Formula & Space group & Case & Method & Remark & Result \\
\hline
GeIn2S2Te2 & Imm2, No. 44 & - & PBEsol & - & V/N 25.1 Å³/atom \\
Mg4Sb2O & I4/mmm, No. 139 & - & SevenNet-l3i5 (machine-learned potential) & - & incompressibility 66 GPa \\
ZnCdGa4O8 & F-43m, No. 216 & -1.5% biaxial strain in the (001) plane & HSE06@PBE & - & calculated lowest direct bandgap 3.634 eV \\
MoAl12 & Im-3, No. 204 & - & PBE & - & electronic DOS in a window of about ±0.4 eV centered on the Fermi energy 0.320 states/eV per atom \\
AlNbAs2Cl2 & P2/m, No. 10 & - & r2SCAN+D3(BJ) & - & electronic DOS in a window of about ±0.2 eV centered on the Fermi energy 0.364 states/eV per atom \\
ZnAl2 & P-3m1, No. 164 & - & r²SCAN & - & electronic DOS in a window of about ±0.2 eV centered on the Fermi energy 0.327 states/eV per atom; average vF 13.29 10⁵ m/s \\
VNbO4 & P21/c & no spin & r²SCAN & doubtful: it includes the strain energy of another functional's geometry & relative energy vs. FM start 823.1 meV per V atom \\
SnSi2Ge3 & Cc, No. 9 & - & PET-MAD-S 1.6 (machine-learned potential) & - & θD from elastic constants 340.1 K \\